InGaAs2, recoiling In atom, CuAu-ordered zinc blende structure, bonded to 4 As, 144-atom cell at 0 K, kicked about 3° off [-1-1-1], 67° from pointing at a bonded neighbour, on a line that passes 2.1 Å from the As atom 4.3 Å ahead, one trajectory after a recoil of 9.09 eV by r2SCAN molecular dynamics (remark: may be off, as a trajectory didn't conserve energy well) → shortest Ga-In interatomic distance in the supercell during the trajectory 2.69 Å, shortest In-In interatomic distance in the supercell during the trajectory 2.70 Å